Computed values

| crystal | space group | system | method | remark | result |
|---|---|---|---|---|---|
| Sc3Se2S2 | C2/m | +2% biaxial strain in the (001) plane | HISS+SOC | - | density of states within about 0.2 eV of the Fermi level 0.226 states/eV per atom; energy relative to the unstrained cell 8.158 meV/atom; mean in-plane stress, positive in tension 2.970 GPa |
| Ga2At3 | I4_1/amd, tetragonal | biaxially strained by +1.5% in the (110) plane | PBEsol+SOC | doubtful | density of states within about 0.2 eV of the Fermi level 0.187 states/eV per atom |
| ScCu3 | Fm-3m, cubic | - | HISS | - | density of states within about 0.2 eV of the Fermi level 0.485 states/eV per atom; mean Fermi velocity 6.869 10⁵ m/s |
| Ba2Ni3Ga | Pmm2, orthorhombic | - | r²SCAN | - | density of states within about 0.2 eV of the Fermi level 0.797 states/eV per atom; shear modulus (Hill average) 21.32 GPa; Young's modulus (Hill average) 56.64 GPa; Poisson's ratio (Hill average) 0.328; longitudinal speed of sound in a polycrystal 3.677 km/s; transverse speed of sound in a polycrystal 1.860 km/s |
| quaternary Heusler MnCoNiSn | F-43m | - | HISS | - | density of states within about 0.2 eV of the Fermi level 0.168 states/eV per atom; spin polarisation near the Fermi level 32.80 %; largest spin moment on one atom 4.259 μB |
| Ni4AuSn3 | P4/mmm, tetragonal | - | r2SCAN+rVV10 | - | density of states within about 0.2 eV of the Fermi level 0.411 states/eV per atom |
| ordered Sn0.5Ge0.5 | P3m1, trigonal | at p = 1.5 GPa | WC | - | density of states within about 0.2 eV of the Fermi level 0.148 states/eV per atom |
| NiV | Pm-3m, cubic | - | optB88-vdW+SOC | - | density of states within about 0.2 eV of the Fermi level 1.690 states/eV per atom; largest spin moment on one atom 0.855 μB; largest orbital moment on one atom, in size 0.016 μB |
| CrMn2Ni | Fm-3m, cubic | - | OFR2 | doubtful | density of states within about 0.2 eV of the Fermi level 1.149 states/eV per atom; mean Fermi velocity 2.284 10⁵ m/s; spin polarisation near the Fermi level -11.91 %; largest spin moment on one atom 3.092 μB |
| IrAg2Cu3 | P2/m, monoclinic | - | LAK | - | density of states within about 0.2 eV of the Fermi level 0.544 states/eV per atom |
| MoNiCu2 | P4mm, tetragonal | - | r2SCAN+rVV10 | - | density of states within about 0.2 eV of the Fermi level 0.656 states/eV per atom; mean Fermi velocity 3.772 10⁵ m/s |
| Zr2ZnAl | Cmmm, orthorhombic | - | N12-SX | - | density of states within about 0.2 eV of the Fermi level 0.498 states/eV per atom; mean Fermi velocity 4.383 10⁵ m/s |